Relaxed structures from a DFT study of the step MoO2Cl2 → MoO2Cl* + Cl* on bare TiN(100)

They can include metastable forms, forms that only their symmetry keeps from distorting, and reference structures, such as a clean host or a free molecule. Many lattices were held, and may come from another functional. Learned potentials proposed many of the starting structures, and made any amorphous part.

A slab (2 Cl, 1 Mo, 52 N, 2 O and 52 Ti atoms), relaxed in r2SCAN+rVV10 with the first 52 atoms held:
109
Lattice="10.77 0 0 0 10.77 0 0 0 19" pbc="T T F"
N 0 0 4.75
Ti 2.071 0.414 4.75
N 4.142 0.828 4.75
Ti 6.214 1.243 4.75
N 8.285 1.657 4.75
Ti 10.356 2.071 4.75
N 1.657 2.485 4.75
Ti 3.728 2.9 4.75
N 5.799 3.314 4.75
Ti 7.87 3.728 4.75
N 9.942 4.142 4.75
Ti 1.243 4.557 4.75
N 3.314 4.971 4.75
Ti 5.385 5.385 4.75
N 7.456 5.799 4.75
Ti 9.527 6.214 4.75
N 0.828 6.628 4.75
Ti 2.9 7.042 4.75
N 4.971 7.456 4.75
Ti 7.042 7.87 4.75
N 9.113 8.285 4.75
Ti 0.414 8.699 4.75
N 2.485 9.113 4.75
Ti 4.557 9.527 4.75
N 6.628 9.942 4.75
Ti 8.699 10.356 4.75
Ti 0 0 6.862
N 2.071 0.414 6.862
Ti 4.142 0.828 6.862
N 6.214 1.243 6.862
Ti 8.285 1.657 6.862
N 10.356 2.071 6.862
Ti 1.657 2.485 6.862
N 3.728 2.9 6.862
Ti 5.799 3.314 6.862
N 7.87 3.728 6.862
Ti 9.942 4.142 6.862
N 1.243 4.557 6.862
Ti 3.314 4.971 6.862
N 5.385 5.385 6.862
Ti 7.456 5.799 6.862
N 9.527 6.214 6.862
Ti 0.828 6.628 6.862
N 2.9 7.042 6.862
Ti 4.971 7.456 6.862
N 7.042 7.87 6.862
Ti 9.113 8.285 6.862
N 0.414 8.699 6.862
Ti 2.485 9.113 6.862
N 4.557 9.527 6.862
Ti 6.628 9.942 6.862
N 8.699 10.356 6.862
Ti 2.072 0.43 8.968
N 4.139 0.828 8.985
Ti 6.202 1.249 8.966
N 8.286 1.656 8.987
Ti 10.382 2.079 8.965
N 1.658 2.487 9.013
Ti 3.701 2.893 8.971
N 5.794 3.318 8.986
Ti 7.87 3.756 8.969
N 9.942 4.145 8.985
Ti 1.24 4.558 8.972
N 3.314 4.971 8.992
Ti 5.396 5.388 8.977
N 7.461 5.801 9.015
Ti 9.543 6.23 9.047
N 0.835 6.621 9.002
Ti 2.864 7.032 8.966
N 4.969 7.456 8.996
Ti 7.073 7.854 8.974
N 9.114 8.286 9.014
Ti 0.396 8.671 8.962
N 2.48 9.113 8.992
Ti 4.562 9.53 8.968
N 6.627 9.938 8.986
Ti 8.699 10.335 8.959
N 0.001 10.766 8.989
Ti 0.001 0.033 10.977
Ti 4.139 0.828 10.983
Ti 8.262 1.649 10.966
Ti 5.802 3.31 10.975
Ti 9.966 4.043 10.964
N 1.247 4.546 11.046
Ti 3.311 4.963 10.982
Ti 4.96 7.46 10.977
N 0.442 8.73 11.037
Ti 2.491 9.108 10.97
Ti 6.614 9.953 10.973
N 2.079 0.401 11.077
N 6.208 1.247 11.124
N 10.345 2.048 11.089
N 3.74 2.899 11.085
N 7.871 3.703 11.084
N 5.372 5.379 11.101
Ti 7.426 5.797 11.12
N 9.545 6.14 11.118
N 2.908 7.042 11.106
N 7.011 7.889 11.082
N 4.553 9.528 11.117
N 8.681 10.406 11.067
Ti 1.679 2.469 11.221
Ti 9.101 8.343 11.231
Ti 0.841 6.629 11.285
Mo 9.561 6.804 13.089
O 0.647 6.594 13.175
O 9.174 8.55 13.227
Cl 1.64 2.502 13.542
Cl 7.577 5.588 13.681

A slab (2 Cl, 1 Mo, 52 N, 2 O and 52 Ti atoms), relaxed in rev-vdW-DF2 with the first 52 atoms held:
109
Lattice="10.77 0 0 0 10.77 0 0 0 19" pbc="T T F"
N 0 0 4.75
Ti 2.071 0.414 4.75
N 4.142 0.828 4.75
Ti 6.214 1.243 4.75
N 8.285 1.657 4.75
Ti 10.356 2.071 4.75
N 1.657 2.485 4.75
Ti 3.728 2.9 4.75
N 5.799 3.314 4.75
Ti 7.87 3.728 4.75
N 9.942 4.142 4.75
Ti 1.243 4.557 4.75
N 3.314 4.971 4.75
Ti 5.385 5.385 4.75
N 7.456 5.799 4.75
Ti 9.527 6.214 4.75
N 0.828 6.628 4.75
Ti 2.9 7.042 4.75
N 4.971 7.456 4.75
Ti 7.042 7.87 4.75
N 9.113 8.285 4.75
Ti 0.414 8.699 4.75
N 2.485 9.113 4.75
Ti 4.557 9.527 4.75
N 6.628 9.942 4.75
Ti 8.699 10.356 4.75
Ti 0 0 6.862
N 2.071 0.414 6.862
Ti 4.142 0.828 6.862
N 6.214 1.243 6.862
Ti 8.285 1.657 6.862
N 10.356 2.071 6.862
Ti 1.657 2.485 6.862
N 3.728 2.9 6.862
Ti 5.799 3.314 6.862
N 7.87 3.728 6.862
Ti 9.942 4.142 6.862
N 1.243 4.557 6.862
Ti 3.314 4.971 6.862
N 5.385 5.385 6.862
Ti 7.456 5.799 6.862
N 9.527 6.214 6.862
Ti 0.828 6.628 6.862
N 2.9 7.042 6.862
Ti 4.971 7.456 6.862
N 7.042 7.87 6.862
Ti 9.113 8.285 6.862
N 0.414 8.699 6.862
Ti 2.485 9.113 6.862
N 4.557 9.527 6.862
Ti 6.628 9.942 6.862
N 8.699 10.356 6.862
Ti 2.071 0.431 8.965
N 4.14 0.828 8.988
Ti 6.203 1.247 8.963
N 8.286 1.655 8.987
Ti 10.382 2.078 8.962
N 1.658 2.486 9.015
Ti 3.701 2.892 8.969
N 5.793 3.316 8.988
Ti 7.87 3.754 8.967
N 9.941 4.146 8.989
Ti 1.24 4.555 8.968
N 3.315 4.97 8.995
Ti 5.397 5.388 8.975
N 7.46 5.801 9.016
N 0.835 6.621 9.011
Ti 2.868 7.032 8.966
N 4.969 7.455 8.997
Ti 7.069 7.853 8.973
N 9.114 8.287 9.013
Ti 0.399 8.673 8.96
N 2.481 9.113 8.993
Ti 4.562 9.529 8.965
N 6.627 9.938 8.988
Ti 8.699 10.336 8.958
N 0.002 10.766 8.991
Ti 9.54 6.23 9.067
Ti 0.003 0.027 10.98
Ti 4.139 0.827 10.986
Ti 8.264 1.647 10.967
Ti 5.801 3.306 10.977
Ti 9.963 4.044 10.97
Ti 3.314 4.962 10.986
Ti 4.958 7.46 10.98
N 0.442 8.731 11.046
Ti 2.49 9.11 10.974
Ti 6.614 9.951 10.977
N 2.079 0.4 11.081
N 6.207 1.245 11.127
N 10.345 2.049 11.092
N 3.74 2.898 11.09
N 7.871 3.702 11.089
N 1.245 4.545 11.053
N 5.372 5.377 11.11
Ti 7.417 5.791 11.116
N 9.537 6.148 11.133
N 2.912 7.042 11.111
N 7.013 7.886 11.091
N 4.554 9.528 11.122
N 8.683 10.402 11.075
Ti 1.677 2.471 11.218
Ti 9.101 8.35 11.2
Ti 0.852 6.629 11.25
Mo 9.589 6.779 13.092
O 0.662 6.593 13.192
O 9.176 8.524 13.225
Cl 1.637 2.501 13.544
Cl 7.61 5.556 13.696

A slab (2 Cl, 1 Mo, 52 N, 2 O and 52 Ti atoms), relaxed in PBEsol with the first 52 atoms held:
109
Lattice="10.77 0 0 0 10.77 0 0 0 19" pbc="T T F"
N 0 0 4.75
Ti 2.071 0.414 4.75
N 4.142 0.828 4.75
Ti 6.214 1.243 4.75
N 8.285 1.657 4.75
Ti 10.356 2.071 4.75
N 1.657 2.485 4.75
Ti 3.728 2.9 4.75
N 5.799 3.314 4.75
Ti 7.87 3.728 4.75
N 9.942 4.142 4.75
Ti 1.243 4.557 4.75
N 3.314 4.971 4.75
Ti 5.385 5.385 4.75
N 7.456 5.799 4.75
Ti 9.527 6.214 4.75
N 0.828 6.628 4.75
Ti 2.9 7.042 4.75
N 4.971 7.456 4.75
Ti 7.042 7.87 4.75
N 9.113 8.285 4.75
Ti 0.414 8.699 4.75
N 2.485 9.113 4.75
Ti 4.557 9.527 4.75
N 6.628 9.942 4.75
Ti 8.699 10.356 4.75
Ti 0 0 6.862
N 2.071 0.414 6.862
Ti 4.142 0.828 6.862
N 6.214 1.243 6.862
Ti 8.285 1.657 6.862
N 10.356 2.071 6.862
Ti 1.657 2.485 6.862
N 3.728 2.9 6.862
Ti 5.799 3.314 6.862
N 7.87 3.728 6.862
Ti 9.942 4.142 6.862
N 1.243 4.557 6.862
Ti 3.314 4.971 6.862
N 5.385 5.385 6.862
Ti 7.456 5.799 6.862
N 9.527 6.214 6.862
Ti 0.828 6.628 6.862
N 2.9 7.042 6.862
Ti 4.971 7.456 6.862
N 7.042 7.87 6.862
Ti 9.113 8.285 6.862
N 0.414 8.699 6.862
Ti 2.485 9.113 6.862
N 4.557 9.527 6.862
Ti 6.628 9.942 6.862
N 8.699 10.356 6.862
Ti 2.073 0.431 8.945
Ti 6.202 1.247 8.944
Ti 10.382 2.079 8.943
Ti 3.701 2.892 8.949
Ti 7.87 3.754 8.948
Ti 2.868 7.033 8.948
Ti 0.399 8.674 8.943
Ti 4.562 9.53 8.945
Ti 8.699 10.336 8.94
N 4.139 0.828 8.966
N 8.286 1.655 8.965
N 1.658 2.486 8.995
N 5.794 3.317 8.966
N 9.941 4.145 8.97
Ti 1.24 4.554 8.95
N 3.314 4.97 8.974
Ti 5.397 5.388 8.956
N 7.459 5.801 8.995
N 0.835 6.62 8.993
N 4.969 7.455 8.974
Ti 7.068 7.853 8.956
N 9.114 8.288 8.99
N 2.481 9.113 8.971
N 6.627 9.938 8.967
N 0.002 10.767 8.97
Ti 9.539 6.23 9.051
Ti 0.005 0.028 10.942
Ti 4.14 0.827 10.946
Ti 8.263 1.646 10.927
Ti 5.8 3.304 10.938
Ti 9.963 4.039 10.936
Ti 3.316 4.961 10.949
Ti 4.956 7.461 10.941
Ti 2.49 9.112 10.935
Ti 6.613 9.951 10.938
N 2.081 0.398 11.046
N 1.245 4.545 11.025
N 0.445 8.737 11.016
N 8.681 10.404 11.043
N 6.207 1.245 11.091
N 10.343 2.048 11.058
N 3.743 2.897 11.056
N 7.87 3.701 11.058
N 5.371 5.377 11.078
Ti 7.411 5.789 11.072
N 9.534 6.153 11.097
N 2.913 7.042 11.078
N 7.009 7.887 11.059
Ti 9.1 8.357 11.144
N 4.554 9.529 11.086
Ti 1.679 2.472 11.166
Ti 0.857 6.631 11.187
Mo 9.596 6.774 13.024
O 0.647 6.594 13.138
O 9.177 8.508 13.161
Cl 1.648 2.483 13.479
Cl 7.642 5.564 13.645
